r²SCAN run on TaNbN2 (space group Imm2), (100) surface, 5.8 Å film finished: electronic density of states near the Fermi level (within about 0.2 eV) = 0.581 states/eV per atom
GGA-PBEsol run on rock-salt lanthanum arsenide(001) slab (space group Fm-3m), 12.2 Å slab (remark: doubtful) finished: electronic density of states near the Fermi level (within about 0.2 eV) = 0.062 states/eV per atom
GGA-PBE run on orthorhombic TiHfCSi(100) slab (space group Pmn2₁), 4.6 Å slab finished: electronic density of states near the Fermi level (within about 0.2 eV) = 0.602 states/eV per atom
GGA-PBEsol run on monoclinic Al₃Cu(010) slab (space group C2/m), 6.9 Å slab (remark: doubtful) finished: electronic density of states near the Fermi level (within about 0.2 eV) = 0.412 states/eV per atom